r2SCAN meta-GGA gives Y-Si divacancy in YSi in Cmcm (remark: this method missed its lab check on diffusion in compounds; a lower path may exist; uses lower magnetic states in which it wasn't relaxed) a migration energy along a of 2.02 eV, a total activation enthalpy of diffusion along [100], ΔHf + ΔHm, at stoichiometry and 300 °C of 5.47 eV, an activation energy for migration along [010] of 2.02 eV, an E_f + Em for diffusion along [010], stoichiometric crystal at 300 °C of 5.47 eV, a migration energy along the c axis of 1.46 eV and a defect formation energy plus migration barrier along the c axis, stoichiometric crystal at 300 °C of 4.91 eV. RPBE on r²SCAN geometries predicts that Ti vacancy migration in titanium(III) nitride in Fm-3m, No. 225 (matrix self-diffusion) (remark: not checked against measurements; activation energies built on it missed their lab check) has an activation energy for migration in three dimensions of 3.53 eV. r2SCAN meta-GGA gives diffusion of the Si vacancy along the coincidence interface of B20 CoSi(001) with Ti-terminated TiN(111) (commensurate 6:15 interface supercell, rotated 0°, TiN strained 1.5%/-2.4%) (remark: this method missed its lab check; an idealized interface; the host has moments that may be an artifact; not relaxed in its magnetic state; the interface was relaxed in a higher electronic state) an activation energy for migration along [100] of 1.61 eV, an activation energy for migration along [010] of 1.61 eV, a migration barrier along the easiest direction, referenced to bulk of 0.53 eV and a migration barrier in the easiest direction minus the bulk's, plus the segregation energy of -0.38 eV. r2SCAN meta-GGA gives Mo_Si-V_Si pair in pentamolybdenum trisilicide in I4/mcm, No. 140 (remark: this method missed its lab check on diffusion in compounds) a migration energy along the c axis of 3.72 eV, a defect formation energy plus migration barrier along the c axis, stoichiometric crystal at 300 °C of 6.31 eV and a diffusion barrier along [001] with the lowest metastable state along the pathway as the energy zero of 3.10 eV.